zinc-blende GaAs [F-43m], Zr on Ga's site, charge +1
functional: DFT (r2SCAN)
remark: such values missed their lab check; one k-point can split like atoms by about 0.3 eV
initial-state As 3d core-level binding-energy shift relative to the perfect crystal, averaged over 4 atoms 2.6 Å from the defect center: 0.06 eV
defect-induced change in the 3d binding energy of one arsenic atom 4.7 Å from the center of the defect (initial-state model, relative to the perfect crystal): 0.22 eV

AlAs, antisite arsenic on the aluminum sublattice (As_Al), charge 0
functional: DFT (r2SCAN)
remark: such values missed their lab check
defect-induced change in the 3d binding energy of one arsenic atom 0.0 Å from the center of the defect (initial-state model, relative to the perfect crystal): 1.36 eV
initial-state As 3d core-level binding energy shift relative to the pristine crystal, averaged over 3 atoms at 2.6 Å from the defect center (lower value of 2 inequivalent site types at that distance): 0.17 eV
initial-state chemical shift of the arsenic 3d binding energy, referenced to the perfect lattice, for the atom with the higher value of 2 distinct kinds lying 2.6 Å from the centre of the defect: 0.25 eV
initial-state As 3d core-level binding-energy shift relative to the perfect crystal, averaged over 3 atoms 4.7 Å from the defect center: 0.02 eV

CuAu-I ordered InGaAs2 [P-4m2], O on As's site, In and Ga in alternate (001) planes (the real alloy is mostly random), charge +1
functional: DFT (r2SCAN)
remark: such values missed their lab check; one k-point can split like atoms by about 0.3 eV
defect-induced change in the 3d binding energy of one arsenic atom 4.9 Å from the center of the defect (initial-state model, relative to the perfect crystal): 0.30 eV